First-principles data

When KCaF3 (Pnma) is measured, the density is 2.67 g/cm³ (single crystal, laser host, lightly Yb-doped). Calculations on orthorhombic KCaF$_3$ (space group Pnma, orthorhombic) with r2SCAN+rVV10 yield a density ρ of 2.78 g/cm³, an energy relative to competing phases of 8 meV per atom and a cohesive energy of 4.91 eV/atom.